Computed values

Crystal; System; Functional; Remark; Result
F-terminated Si(100)-(2×1) (one F per dimer atom); "etch step F2(g) → F (on a further Si and a further Si) + F (on a further Si), with the surface's Si-Si parted (the first reaction of F2 near the C-Si back bond of (*Si)CF3; once the site has reacted with 2 F2; C in place of the reacting Si atom), computational cell spanning 1.18 nm² in the surface plane"; transition-state theory on r2SCAN+rVV10; "this method missed its lab check on barriers; another bond may react more easily; the saddle may be that of another motion"; "log10 of the rate of crossing the barrier in s⁻¹ (from the gas at 1 Torr, per free site, 25 °C) 4.3; log10 of the rate of crossing the barrier in s⁻¹ (from the gas at 1 Torr, per free site, 250 °C) 3.8; log10 of the rate of crossing the barrier in s⁻¹ (from the gas at 1 Torr, per free site, 600 °C) 3.7; log10 of the rate constant of crossing the barrier in s⁻¹ (from the adsorbed state, 25 °C) 11.1; log10 of the rate constant of crossing the barrier in s⁻¹ (from the adsorbed state, 250 °C) 11.5"
α-cristobalite SiO2(101) with a single-silanol density of 4.9 × 10^14 cm⁻²; "etch step (*O)2SiF2 + HCl(g) → (*O)SiClF2 + *OH (HCl breaking the Si-O back bond; once the site has reacted with 1 HF), simulation cell with a 1.63 nm² cross-section parallel to the surface"; transition-state theory on RPBE//r2SCAN+rVV10; r2SCAN+rVV10 missed its lab check on barriers; "log10 of the rate of crossing the barrier in s⁻¹ (from the gas at 1 Torr, per free site, 25 °C) -23.2; log10 of the rate of crossing the barrier in s⁻¹ (from the gas at 1 Torr, per free site, 250 °C) -12.3; log10 of the rate of crossing the barrier in s⁻¹ (from the gas at 1 Torr, per free site, 600 °C) -6.5; log10 of the rate constant of crossing the barrier in s⁻¹ (from the adsorbed state, 25 °C) -15.5"